When a Sr–Y defect pair (SrHf–YHf) in HfO2 [Pca21] (charge 0, spin 1/2, about C1 symmetry, nucleus: Hf with 7 O at 2.02 to 2.25 Å, 4.39 Å from the atom with the most spin) is calculated with DD-PBE0 on HSE06 geometries (remark: a lower, rearranged state exists; the electron may be partly the host's own; the isotropic part lacks core polarization), the isotropic component of the ¹⁷⁷Hf hyperfine tensor is 5.00 MHz and the ¹⁷⁷Hf anisotropic hyperfine parameter b (A∥ = a + 2b) is 2.58 MHz.